DFT results

DFT-HSE06 gives LiLa2FeO6 (R-3) (-1.5% uniaxial strain along [0001]) (remark: not the ground state) a mean atomic volume of 11.1 Å^3/atom.

DFT (LDA) predicts that monoclinic In2CuAg2 (C2/m, monoclinic) has a mean atomic volume of 17.5 Å^3/atom.

MACE-MPA-0 (machine-learned potential) gives orthorhombic TaCu2LiSeS3 (Ima2, orthorhombic) a formation energy from the elements of -0.78 eV per atom.

PET-OMAD-S (machine-learned potential) predicts that hexagonal Sn2GeSi (P-6m2, hexagonal) has a Hill shear modulus of 26.65 GPa, a VRH Young's modulus of 68.47 GPa, an elastic tensor component C11 of 91.19 GPa, an elastic tensor component C12 of 37.44 GPa, an elastic tensor component C13 of 29.05 GPa and an elastic tensor component C33 of 103.1 GPa.

PBEsol+DMFT gives rhombohedral In4Rh2IrBa (R-3m, rhombohedral) ((11-20)-plane biaxial strain: +4.5%) a maximum long-time d-shell magnetic moment in the paramagnetic phase of 0.065 μB, a largest instantaneous d-shell magnetic moment of 1.144 μB and a quasiparticle mass renormalisation of 1.061.

optB88-vdW predicts that tetragonal Cd3Mn2Zr (P4/mmm, tetragonal) has a DOS within ~0.4 eV of EF of 0.765 states/eV per atom and a largest atomic spin magnetic moment of 3.612 μB.

TASK gives monoclinic CuLiRbAs (P2_1/m, monoclinic) ((001)-plane biaxial strain: +1%) a CBM effective mass of 0.35 m₀.

r2SCAN+SOC gives cubic GaCu3 (Fm-3m, cubic) a DOS within ~0.2 eV of EF of 0.258 states/eV per atom and an avg. Fermi velocity vF of 12.18 10⁵ m/s.

DFT-PBEsol predicts that AgInTeSe (P1) (P1 order with 58% unlike pairs) has a mean atomic volume of 30.1 Å^3/atom.

DFT-HSE06 predicts that monoclinic WSr3O6 (C2/m, monoclinic) ((010)-plane biaxial strain: +1%) has a cell parameter a of 10.22 Å, a b of 5.872 Å, a length of lattice vector c of 6.036 Å, a mass per unit volume of 5.969 g cm⁻³, an average nearest-neighbour interatomic distance of 2.099 Å and a distance from tungsten to the closest atom in its first coordination shell of 1.926 Å.

B1WC gives tetragonal AgNa2AsS4 (I-4, tetragonal) a theoretical smallest direct gap of 2.450 eV.

LAK predicts that tetragonal AlSnMg6 (P4/mmm, tetragonal) has a DOS within ~0.2 eV of EF of 0.396 states/eV per atom.

r2SCAN+rVV10 predicts that PbHg2S2Se (C2) has a mass per unit volume of 7.995 g cm⁻³, an average nearest-neighbour interatomic distance of 2.485 Å, a cell parameter a of 7.363 Å, a b of 4.275 Å, a length of lattice vector c of 10.04 Å and an interaxial angle β in the conventional cell of 98.91 °.

DFT-PBEsol predicts that trigonal AlHgCsCl6 (P312, trigonal) (remark: doubtful) has a direction-averaged hole mass mh (harmonic mean) of 5.349 m₀.

DFT-r2SCAN predicts that Ir7Sn (Fm-3m) (+1.6% uniaxial strain along [110]) has a DOS within ~0.2 eV of EF of 0.754 states/eV per atom, a strain energy of 5.122 meV/atom and a uniaxial stress (tension positive) of 6.855 GPa.

TPSS predicts that cubic Li3SO4F (P-43m, cubic) has a CBM effective mass of 0.68 m₀.

PET-MAD-S 1.6 (machine-learned potential) gives Zr3Ta5Si8 (Pm) a compression modulus of 177 GPa.

AM05 predicts that triclinic InSc3La4O12 (P-1, triclinic) (remark: doubtful: it includes the strain energy of another functional's geometry) has a formation energy from the elements of -3.36 eV per atom.

DFT-PBEsol predicts that V6RuCo (Pm-3) has a lowest optical phonon frequency at Γ (imaginary shown as negative) of 167.8 1/cm.

DFT-HSE06 predicts that trigonal Co8MoNb2Ta (P3m1, trigonal) has a DOS within ~0.4 eV of EF of 0.485 states/eV per atom, a spin polarization near EF of -6.02 % and a largest atomic spin magnetic moment of 2.223 μB.

DFT-HSE06 predicts that rhombohedral Cd3BeS2Se2 (R3m, rhombohedral) has a formation energy from the elements of -0.74 eV per atom.

r2SCAN+D3(BJ) gives triclinic C7H7ClO4 (P-1, triclinic) ((010)-plane biaxial strain: +1.5%) (remark: doubtful) a CBM effective mass of 6.51 m₀.

DFT-HSE06 predicts that MgIn2HfO6 (R-3) (-1.5% uniaxial strain along [1-100]) has a theoretical smallest direct gap of 4.328 eV, a direction-averaged hole mass mh (harmonic mean) of 1.573 m₀, a strain energy of 2.023 meV/atom and a uniaxial stress (tension positive) of -3.301 GPa.

DFT-PBEsol gives Cs2NaMnH6 (P-3m1) (-3% biaxial strain in the (0001) plane) a largest atomic spin magnetic moment of 2.074 μB, a MAE per atom (> 0 for easy axis) of -0.056 meV/atom, a Ku of -0.514 MJ/m³, an atomic orbital magnetic moment (most magnetic element) of -0.017 μB, a strain energy of 4.383 meV/atom and a mean biaxial stress (tension positive) of -1.196 GPa.